Computed values

| crystal | symmetry | system | method | result |
|---|---|---|---|---|
| triclinic Tl₈MgSn₇P₈S₃₂ | P1, #1 | - | HSEsol | calculated bandgap 2.27 eV |
| monoclinic Ni₈As₂P | C2/m, #12 | - | r²SCAN | formation energy from the elements -0.26 eV per atom |
| LaAsP4 | P21/m | (110) surface | r²SCAN+rVV10 | surface formation energy 0.81 J/m^2 |
| cubic Hf₂MoTl | Fm-3m, #225 | - | r²SCAN | V/N 19.9 Å^3/atom |
| Cu3TaTe4 | P-43m | neutral Te vacancy | r²SCAN with the RPA's correction | formation energy of a neutral Te vacancy including the random phase approximation correction 3.74 eV |
| monoclinic TaSb₂ | C2/m, #12 | - | r²SCAN | volumetric mass density 10.32 g/cm³; energy relative to competing phases -52 meV atom⁻¹; crystal binding energy relative to isolated atoms 4.49 eV per atom; DOS(E_F) 0.11 per eV per atom |
| tetragonal Na₄USe₅ | I4/m, #87 | - | r²SCAN | shear modulus of elasticity 17 GPa; Young's modulus 42 GPa |
| ZrNbPd6 | P4/mmm | - | r²SCAN | B_0 194 GPa |